Calculated properties

- CrNbS4 (P-6m2), +2.4% biaxial strain in the (0001) plane: rVV10 (remark: doubtful) average volume per atom 19.1 Å³/atom
- Ga₆P₅As (P4̄m2), under uniaxial strain of +1% in the [100] direction: DFT-PBEsol average volume per atom 20.6 Å³/atom